DFT results

ωB97M-V/SMD//B3LYP-D4 gives the transition state in the aqueous oxidation of the Ge-H bond of Ge(SiH3)3-H (a cluster model of SiGe) by H2O2 with NH3 (3 further explicit waters, etchant at 1 mol/L, its parts already together, one-step oxidation; at this point: Ge-O forms, H-O forms, Ge-H breaks, O-O breaks and H transfer) (remark: probably too high, as this functional overestimates saddles with a long O-O bond) a Ge-H Wiberg bond order (bond to the leaving group) of 0.62, an intrinsic atomic orbital charge on the central Ge of -0.11 e, an intrinsic atomic orbital charge on the leaving H of 0.09 e and a Ge-O Wiberg bond order (forming bond) of 0.16.

ωB97M-V/SMD//B3LYP-D4 gives the first transition state in the aqueous cleavage of the Ge-H bond of GeH2(SiH3)-H (a cluster model of SiGe) by NH2O⁻ (3 further explicit waters, etchant at 1 mol/L, associative path; at this point: Ge-O forms) a Ge-H Wiberg bond order (bond to the leaving group) of 0.85, an intrinsic atomic orbital charge on the central Ge of 0.27 e, an intrinsic atomic orbital charge on the leaving H of -0.19 e and a Ge-O Wiberg bond order (forming bond) of 0.14.

ωB97M-V/SMD//B3LYP-D4 gives the transition state in the aqueous oxidation of the Ge-H bond of GeH(SiH3)2-H (a cluster model of SiGe) by ClO⁻ (3 further explicit waters, etchant at 1 mol/L, one-step oxidation; at this point: Ge-O forms, H-O forms, Ge-H breaks and O-Cl breaks) a Ge-H Wiberg bond order (bond to the leaving group) of 0.64, an intrinsic atomic orbital charge on the central Ge of 0.06 e, an intrinsic atomic orbital charge on the leaving H of 0.07 e and a Ge-O Wiberg bond order (forming bond) of 0.14.